Simulation summary

Task: estimate the harmonic transition-state theory on RPBE//rev-vdW-DF2 result for the surface reaction H₂O(ads) + I(ads) → HI(ads) + OH(ads) on Al/Sc-terminated Al₃Sc(111).
Answer: log10(kf/s⁻¹) at 200 °C, per site at unit coverages 1.3, log10(kf/s⁻¹) at 300 °C, per site at unit coverages 2.9, log10(kf/s⁻¹) at 400 °C, per site at unit coverages 4.1 and log10 of the site-normalized backward rate constant in s⁻¹ at unit coverages, 300 °C 9.5

Q: What does CCSD(T)//ωB97X-D3(BJ) give for the gas-phase ion-pair formation e⁻ + HfMeCl → HfCl⁺ + CH3⁻ + e⁻ (remark: not checked against measurements; spin-contaminated)?
A: The thermochemical threshold at 0 K is 10.01 eV.

Task: estimate the scalar-relativistic r2SCAN result for an isolated pair of neutral H and Hf atoms (lowest electronic state found, positive if the Hf end is positive).
Answer: dipole moment at R = 0.3 Å 0.01 D, dipole moment at R = 0.35 Å 0.05 D, dipole moment at R = 0.4 Å 0.09 D, dipole moment at R = 0.45 Å 0.17 D, dipole moment at R = 0.5 Å 0.28 D and dipole moment at R = 0.6 Å 0.30 D

Q: What does r2SCAN give for a Zn atom (neighbours O at 1.98, 2.03 and 2.09 Å; H at 1.71 Å; nearest metal Zn at 3.02 Å; 1.71 Å from the defect) at an O vacancy holding one H (charge -1; as H on metal; the missing O was bonded to 1 In, 1 Ga and 1 Zn; nearest metals Zn at 1.8 Å, In at 2.4 Å, Ga at 2.8 Å, In at 2.9 Å and Zn at 3.0 Å) in low-density amorphous InGaZnO₄ (5.53 g/cm³) (remark: not checked against measurements; a learned potential made the glass; metals trap two of the electrons, and in HSE06 such forms are almost never as stable as charge +1; includes a lasting rearrangement of the glass; without the cell's charged background, about 0.2 eV higher per unit of positive charge; with the core hole its sign may differ)?
A: The initial-state ΔBE(Zn 1s) vs. the Zn mean in the defect-free film is 0.74 eV and the initial-state contribution to the Zn 1s binding energy shift, referenced to the same atom with no defect present is 0.46 eV.

Q: What does HSE06 give for substitutional Ni on the Hf site in monoclinic HfO₂ (space group P2₁/c, #14) (charge -1, spin 1/2, about C1 symmetry, nucleus: O with 3 Hf at 2.09 to 2.20 Å and 1 Ni at 2.16 Å, 2.16 Å from the atom with the most spin) (remark: the ground state is unsure)?
A: The ¹⁷O isotropic hyperfine coupling constant is -45.1 MHz, the ¹⁷O axial hyperfine parameter b with A∥ = a + 2b is -9.94 MHz, the ¹⁷O NQCC is -1.53 MHz, the quadrupole asymmetry parameter is 0.22, the local spin population from Voronoi analysis is 0.056 electrons and the s-orbital spin population in the atom's PAW sphere is 0.005 electrons.

Q: What does PBE0-D3(BJ)/SMD//B3LYP-D4 give for Ge-Si bond breaking by H₃PO₄(aq) in SiGe modeled as a GeH₂(SiH₃)-SiH₃ cluster (direct mechanism with no adduct intermediate, 3 additional explicit waters, etchant concentration 1 mol/L) (remark: this method missed its lab check; the change with temperature is unreliable; ωB97M-V's barriers for Ge and SiGe are far above those from measured etch rates)?
A: The log10 k (Eyring, per bond, k in s⁻¹, 80 °C, 1 M etchant) is -15.3 and the log10 k (Eyring, per bond, k in s⁻¹, 160 °C, 1 M etchant) is -11.9.

Q: What does PBE0-D3(BJ) on r2SCAN+rVV10 geometries give for one Ar atom in amorphous Al3O3N (at one cell's bottleneck, in a ring of 5 Al, 1 N and 4 O atoms, centred 0.71 Å from the nearest atom of the undisturbed glass, closest contact Ar to Al 2.36 Å) (remark: not checked against measurements; a learned potential made the glass; bonds of the glass change; one of the path's saddles is unconfirmed, so the barrier may be too low)?
A: The permeation activation energy EP (maximum along the most favorable pathway through the glass, measured from the free gas) is 5.12 eV and the overall diffusion barrier along the optimal minimum-energy path (MEP) through the glass, referenced to the lowest-energy site is 3.19 eV.

Task: estimate the r2SCAN result for tetragonal Mo₃B₂ (space group P4/mbm, #127) (remark: not checked against measurements).
Answer: λep 0.679, transport e-ph coupling strength in the a direction, λtr,a 0.675, transport electron-phonon coupling strength λtr for current along c 0.706 and logarithmically averaged phonon energy ħω_log 26.5 meV

Task: estimate the rev-vdW-DF2 result for an adatom of Au on free-standing monolayer MoS2 (2H) under 2% biaxial compression (remark: such values missed their lab check).
Answer: transition level ε(0/+) measured from the VBM 0.23 eV, donor ionization energy (0/+) 1.58 eV, CTL (+1/0) w.r.t. vacuum -5.84 eV, acceptor ionization energy (-/0) 1.54 eV, transition level ε(-/0) measured down from the CBM 0.27 eV and CTL (0/-1) w.r.t. vacuum -4.52 eV

Task: estimate the RPBE//rev-vdW-DF2 result for the step in which adsorbed CH₃CH and adsorbed O react to give adsorbed CH₃C and adsorbed OH on Ru(10-11) (remark: not checked against measurements).
Answer: reaction energy relative to isolated adsorbed species, without coadsorbate interactions -0.20 eV

Task: estimate the RPBE ΔSCF on r2SCAN+rVV10 geometries result for a C atom (in C5MoO5; bonded to O and Mo; one of 3 alike) of reacted Mo(CO)6 (split into C5MoO5 (on Mo and O) and CO (on Mo)) on p(2×1)-O/Mo(110) (0.5 ML, threefold hollow) (θ = 0.89 nm⁻²) (remark: not checked against measurements; other products may be lower).
Answer: chemical shift ΔEb of the C 1s photoelectron line after adding the work function of the surface without adsorbates, taking C attached to O and Mo in gas-phase Mo hexacarbonyl as zero -2.36 eV

Q: What does r2SCAN give for a defect pair of substitutional Mg on the Al site and an Al-site vacancy in theta-Al₂O₃ (ground-state configuration along the migration path) (remark: a rival form or path lies close; the pair may not be bound; not checked against measurements)?
A: The minimum principal component of the elastic dipole tensor, charge state -4, Fermi level at the valence band maximum (positive for expansion) is -7.1 eV, the middle principal elastic dipole moment at charge -4, Fermi level at VBM (sign convention: positive expands the crystal) is 8.1 eV and the largest elastic dipole eigenvalue at charge -4, Fermi energy at the valence-band maximum (positive if the lattice expands) is 18.4 eV.